Crystal; System; Theory; Remark; Quadrupole coupling C_Q of ⁷¹Ga [MHz]
a-InGaZnO4 (cooling rate 3 K/ps); Ga atom (bonded to 4 O at 1.79 to 1.91 Å), no defects, quench #2; LAK on r2SCAN geometries; "such values missed their lab check; a learned potential made the glass; the sign means little, as η is near 1"; 12.2